Simulation summary

| Formula | Space group | Functional | Remark | Result |
|---|---|---|---|---|
| orthorhombic ZrTa2MoB4 | Pmm2, orthorhombic | r2SCAN | - | density of states within about 0.2 eV of the Fermi level 0.203 states/eV per atom |
| tetragonal Hg5S4Se | I4/mmm, tetragonal | PBEsol | - | lowest optical phonon at the zone centre (negative if imaginary) 29.62 cm⁻¹ |
| FrIrF6 | R-3 | HSE06 | - | formation energy -2.03 eV/atom |
| rhombohedral Nb3Mo3Al2 | R32, rhombohedral | r2SCAN | - | formation energy -0.26 eV/atom |
| Cd2Sb2O7 | Fd-3m | r2SCAN | - | lowest optical phonon at the zone centre (negative if imaginary) 79.08 cm⁻¹; mean electronic relative permittivity 4.226; long-wavelength refractive index (mean over directions) 2.056; birefringence (extraordinary less ordinary index) 0.000 |
| monoclinic CaSbN | P2_1/m, monoclinic | PBEsol | - | mean distance from the Sb site to its first shell of neighbours 2.023 Å |
| monoclinic Pt4S5Se3 | Pm, monoclinic | OFR2 | doubtful: it includes the strain energy of another functional's geometry | formation energy -0.45 eV/atom |
| tetragonal Ca2IrAgC | P4/mmm, tetragonal | vdW-DF-cx | - | volume 19.5 Å³/atom |
| hexagonal Zr3Sn | P6_3/mmc, hexagonal | HSE06 | - | density of states within about 0.2 eV of the Fermi level 0.686 states/eV per atom |
| tetragonal Mg2NbPd3 | P4/mmm, tetragonal | PBEsol | - | resistivity times mean free path, ρλ (in the basal plane) 11.50 10⁻¹⁶ Ω m²; resistivity times mean free path, ρλ (along c) 11.82 10⁻¹⁶ Ω m²; Poisson's ratio (Hill average) 0.296; longitudinal speed of sound in a polycrystal 5.129 km/s; transverse speed of sound in a polycrystal 2.763 km/s; elastic Debye temperature 368.2 K |
| rhombohedral La6WO12 | R-3, rhombohedral | PBEsol | - | volume 15.6 Å³/atom |
| tetragonal Cu3Te2 | P4mm, tetragonal | PBEsol | - | formation energy -0.02 eV/atom |